Calculated properties

With DD-r²SCAN, we obtain for the F interstitial complexed with Sn substituting for Ga in indium gallium zinc oxide (space group P2/m) (ordered cations, spin moment of 1 μB in the +1 charge state and 0 μB in the 0 charge state) (remark: such values missed their lab check) a photon energy of vertical emission on electron capture at charge +1, if radiative of 0.90 eV and a vertical photoionisation energy for hole release from charge state +1 of 3.18 eV.

Calculations on the reaction Al(C2H5)* → Al* + C2H5* on Al-terminated Al3Ti(110) precovered with 10.7 C per nm² (1.4 nm² cell) with harmonic transition-state theory on RPBE//rev-vdW-DF2 (remark: the surface itself rearranges; the layer has a lower arrangement that the search missed; may include a further rebuilding of the surface) yield a log10 of the forward rate coefficient in s⁻¹ at 200 °C of 4.1, a log10 of the forward rate coefficient in s⁻¹ at 300 °C of 5.5 and a log10 of the forward rate coefficient in s⁻¹ at 400 °C of 6.5.

Calculations on an O vacancy near the interface of amorphous La2O3 on amorphous HfO2 (1.2 Å into the amorphous HfO2 from interface 2, at a site bonded to 3 Hf + 1 La) with HSE06 hybrid DFT (remark: one site in one model; a metastable level; the glass itself may hold the carrier; a lower structure may be missing; this method missed its lab check; includes rebonding) yield a charge transition level above the a-La₂O₃ VBM for +1 → +2, at the fixed geometry of the initial charge state of 2.53 eV, a relaxation energy after the vertical transition from charge +1 to +2 of 1.58 eV and a mass-weighted atomic displacement on charge capture or emission, ΔQ (+2/+1) of 11.6 amu^½ Å.

Calculations on o-Hf₀.₅Zr₀.₅O₂ (Pca2_1) anion-doped with Se on 1.56% of the anion sublattice (zero stress, single Hf₁₆Zr₁₆O₆₃Se SQS cell, homogeneous polarization switching with polar and spacer layers interchanged) with r2SCAN meta-GGA (remark: the same calculation in r2SCAN+rVV10 missed its lab check; another path to the same state is lower; real films switch at far lower fields) yield a forward intrinsic coercive field (maximum-slope estimate from the switching path) of 14.3 MV/cm and an Ec,int from the path's maximum slope, backward direction of 9.5 MV/cm.

With PBE0-D3(BJ) on r²SCAN+rVV10 geometries, we obtain for one Xe atom in a-SiO₂ (normal density, bond-switching model) (at one cell's bottleneck, in a ring of 7 Si and 7 O atoms, centred 2.21 Å from the nearest atom of the undisturbed glass, closest contact Xe to O 2.74 Å) (remark: not checked against measurements; the glass is a bond-switching model) a gas permeation barrier, taken as the maximum insertion energy along the easiest path through the glass with respect to the free gas of 2.21 eV and an energy barrier for diffusion along the easiest path through the glass (highest point minus lowest-energy site) of 2.66 eV.

Calculations on Al on Si's site next to interstitial O in diamond cubic Si (space group Fd-3m) (net spin 1 μB at charge 0 and 0 μB at charge -1) with HISS (remark: one charge is never the lowest (negative U); such values missed their lab check) yield a photon energy of vertical emission on electron capture at charge 0, if radiative of 0.72 eV and a vertical photoionisation energy for hole release from charge state 0 of 0.70 eV.

With r²SCAN+rVV10, we obtain for one vanadium atom on free-standing monolayer 1H-MoSe₂ with oxygen in place of one selenium of the upper face (at its most stable site) (remark: a lower state that displaces an atom of the sheet isn't counted) a z coordinate relative to the sheet's mid-plane of 2.05 angstrom, a q_Bader(V) of 1.18 e, a Hirshfeld spin population of V, N↑ − N↓ of 2.20 μB, a net spin moment of 3 μB, a shortest V-O distance of 1.77 angstrom and a shortest V-Mo distance of 2.50 angstrom.

Calculations on Ar at the (101̄2)[12̄10] symmetric tilt grain boundary of hcp Ru (one impurity atom per 0.69 nm²) with RPBE (remark: only its sign in r2SCAN was checked against measurements) yield a change in ideal work of separation per segregant atom, Rice-Wang thermodynamic model, segregant at its most favourable site on either fracture surface (negative if embrittling) of -7.52 eV.

With r²SCAN on HSE06 geometries, we obtain for a Si antisite on the C site complexed with a C antisite on the Si site in 4H-carborundum (4H polytype, charge +1, spin 1/2, on the hexagonal site of C and the quasi-cubic site of Si, about Cs symmetry, nucleus: C with 1 C at 1.65 Å and 3 Si at 1.90 to 1.96 Å, 2.71 Å from the atom with the most spin, mean of 2 alike) (remark: in a test radical the isotropic part was over 25% off the all-electron value) an isotropic HFCC for ¹³C of 5.50 MHz and an axial component b of the carbon-13 hyperfine tensor (A∥ = a + 2b) of 1.45 MHz.

Calculations on a free-standing (211) film of 5 cation layers cut from antipolar orthorhombic (Pbca) HfO2 (indexed on a 10.0 × 5.2 × 5.0 Å cell, with 4 × (O replaced by NH) on each face per 89 Å² cell) with one-shot HSE06 on r²SCAN+rVV10 orbitals and geometries (remark: not checked against measurements; sensitive to the arrangement of H) yield a Δ(E_vac − E_VBM) relative to the bare film (bulk VBM, mean of the two faces) of -0.96 eV.

Calculations on a surface Zr atom (bonded to 6 O, and to Cl of the adsorbate; 1.3 Å below the adsorbate-free surface's top heavy atom; one of 4 alike) beside reacted GeCl4 (split into Cl3Ge (on O and Zr) and Cl (on Zr)) on clean (1̄11)-oriented monoclinic ZrO₂ surface (at a coverage of 0.75/nm²) with HSE06 ΔSCF on r²SCAN+rVV10 geometries (remark: its lab check passed, but had no case like this; other products may be lower; less sure for a transition metal in a compound) yield a Zr 3d5/2 BE shift from the substrate signal of 0.06 eV.

Calculations on a Ga atom (bonded to 4 O; 3.36 Å from the defect) at interstitial H (charge +1; as a hydroxyl; nearest metals Zn at 2.5 Å, In at 2.7 Å, In at 2.8 Å, In at 2.8 Å and In at 3.4 Å) in amorphous multicomponent oxide with In, Ga and Zn cations in a mole ratio of 10:1:1 with LAK on r²SCAN geometries (remark: such values missed their lab check; a learned potential made the glass) yield a quadrupole interaction constant C_Q of the ⁷¹Ga nucleus of 19.1 MHz.

Calculations on an O atom (bonded to 4 Hf at 2.06 to 2.44 Å; 4.1 Å from the defect's centre; 2.8 Å into the amorphous HfO2 from the interface) at interstitial O (charge -2; 0.3 Å into the amorphous SiO2 from the interface) in a stack of a-HfO₂-coated a-SiO₂ with HSE06 ΔSCF (remark: atoms' shifts narrowly missed their lab check; one small model of the interface; includes a wider rearrangement of the stack; atoms move off their sites) yield an O 1s core-level shift with respect to the mean binding energy in the interior of a-HfO₂ without the defect of -0.45 eV.

With HISS + one-dimensional multiphonon theory with HSE06 coupling, we obtain for Bi substituting for Ga in ZB gallium monoarsenide (N↑ − N↓ equivalent to 0 μB at q = +2 and 1 μB at q = +1) (remark: other routes probably dominate; depends on where the coupling is taken; such values missed their lab check badly, and real capture can be far faster) a hole capture cross section by direct multiphonon emission at room temperature for the defect in charge state +1 of 2.8e-21 cm².

With rev-vdW-DF2, we obtain for the band of the symmetric Mo-Cl stretch of Cl bonded to Mo (mixed with the motion of the slab's own bonds; skeletal bend at Mo bonded to three Cl and two O; one mode per cell) at the reacting site after the step O-MoCl4* + H2O → O-MoCl3(OH)* + HCl (earlier: MoCl5 binds at O-H and loses Cl as HCl) on α-Al₂O₃(0001) (hydroxylated, bridging OH: 15.3 nm⁻²) (A_cell = 1.4 nm²) (remark: the product may have lower forms) an average length of the stretching bonds of 2.345 angstrom.

Calculations on Fe5 cluster on Co(0001) (most stable structure located, not reacted with the substrate) with RPBE (remark: the same calculation in r2SCAN+rVV10 missed its lab check) yield a −E_form per atom of the adsorbed cluster, relative to isolated adatoms (positive = stable) of 0.28 eV, a ΔE for detaching one adatom to infinite separation on the surface of 0.47 eV, an E/atom above the bulk metal of 0.56 eV, a per-atom atomization energy of the supported cluster, to free atoms and the bare surface of 3.71 eV and a fragmentation energy into adsorbed clusters of 3 and 2 atoms of 0.70 eV.

With RPBE//r²SCAN+rVV10, we obtain for the reaction N-H* + AlH3(NMe3) → N-AlH2(NMe3)* + H2 (first ligand exchange) on β-Si₃N₄(0001) functionalized with 6.0 NH₂ and 6.0 NH per square nanometer (lateral cell size 1.50 nm²) (remark: r2SCAN+rVV10 missed its lab check on barriers) a ΔE‡ relative to the adsorbed reactants of 1.43 eV, a transition-state energy relative to the separated reactants of 1.31 eV and an Ea,rev (from adsorbed products) of 1.55 eV.

With r2SCAN meta-GGA, we obtain for Pd migration by the interstitial mechanism in TiSi (space group Pnma) (axes b < c < a) a Bader charge of Pd in the lowest-energy configuration of -1.35 e, a μ(Pd) in the lowest-energy state of 0 μB, a relaxation volume Ω_rel of the lowest-energy state of 23.4 Å3, a minimum Pd-Si distance in the ground state of 2.35 angstrom and a minimum Pd-Ti distance in the ground state of 2.36 angstrom.

Calculations on the reaction Rh(C2H4)2(Cp)* → Rh(C2H4)2* + (Cp)* on Rh(111) precovered with 10.2 O per nm² (lateral cell area: 1.57 nm²) with harmonic transition-state theory on r²SCAN+rVV10//rev-vdW-DF2 (remark: the same calculation in rev-vdW-DF2 missed its lab check on clean surfaces' barriers; includes a transfer of charge that depends on the cell, and is probably overstated; the barrier may be too high, as the path starts above the reactants' lowest state; DFT didn't follow the whole path; the slab's lower magnetic state isn't used; may be too fast, as any rise to the separated fragments isn't counted) yield a log10 of the forward rate coefficient in s⁻¹ at 200 °C of -1.3, a log10 of the forward rate coefficient in s⁻¹ at 300 °C of 1.2 and a log10 of the forward rate coefficient in s⁻¹ at 400 °C of 2.9.

Calculations on the 18 Zn atoms in amorphous multicomponent oxide with In, Ga and Zn cations in a mole ratio of 2:1:1 (non-defective cell, melt-quench realization 8) with r2SCAN meta-GGA (remark: such values missed their lab check; a learned potential made the glass) yield an overall mean magnitude of the ⁶⁷Zn NMR quadrupolar coupling C_Q of 22.1 MHz, an average magnitude of C_Q(⁶⁷Zn) for the 14 Zn atoms bonded to 4 O of 22.3 MHz and an average magnitude of C_Q(⁶⁷Zn) for the 3 Zn atoms bonded to 5 O of 26.2 MHz.

Calculations on the recoil ejection of O from the surface of bare tetragonal SrTiO3(001), TiO2-ended (kick along the outward normal to the O atom, which has 2 O-Sr and 2 O-Ti bonds to the surface and is outermost, 1.21 nm² cell at 0 K) with r2SCAN meta-GGA (remark: not checked against measurements) yield an energy to remove a neutral O atom to infinity without relaxation of 8.81 eV.

With ωB97M-V/SMD//B3LYP-D4, we obtain for SiF₃–OSi(OH)₃ + H₃O⁺(aq) (Si–O acid hydrolysis, SiO₂ cluster model) (no additional explicit waters, 1 M etchant, associative pathway) (remark: this method missed its lab check; with so few waters the barrier may be far off) a gas-phase electronic contribution to the activation free energy at 25 °C of -91.3 kJ mol⁻¹, a ΔΔG‡_solv (continuum model, 25 °C) of 162.3 kJ mol⁻¹, a ΔZPVE term in ΔG‡ (25 °C) of 0.8 kJ mol⁻¹, a thermal enthalpy contribution to ΔG‡ at 25 °C of -1.4 kJ mol⁻¹ and a −TΔS‡ at 25 °C of 39.2 kJ mol⁻¹.

With DFT (PBEsol), we obtain for a single Hf adatom on Ir(111) (remark: the same calculation in r2SCAN+rVV10 missed its lab check on metal adatoms) an Ead, free-atom reference (negative for exothermic adsorption) of -8.357 eV.

Calculations on the transition state for diffusion of N into the ferromagnetic Ni(111) surface (the most weakly bound atom of an adsorbed layer of 4.2 N atoms/nm² (2 per cell), with the others left on the surface, between its most stable site up to 2.15 Å deep and that 2.15 to 4.3 Å deep) with rev-vdW-DF2 yield a height of the nitrogen atom over the uppermost atoms of the pristine surface of -2.12 angstrom, a closest nitrogen–nickel contact distance of 1.69 angstrom, a distance from N to its nearest N neighbor in the adlayer of 4.31 angstrom, a q_Bader(N) of -0.84 e and a change in slab magnetic moment of -4.9 μB.